Calculated properties

DD-PBE0 run on +2 charge state of a peroxide created by self-trapping of holes in a-Ga-Zn-O (Ga-to-Zn ratio of 1 to 1), on atoms within a few Å of an O site at the top of the valence band, originally bonded to Zn at 1.86 Å, Ga at 1.97 Å, Zn at 2.01 Å, Zn at 2.01 Å (remark: a learned potential made the glass; not checked against measurements, and a related check on crystals missed; a single hole may be bound too weakly; one site in one model) finished: effective correlation energy U_eff = -0.74 eV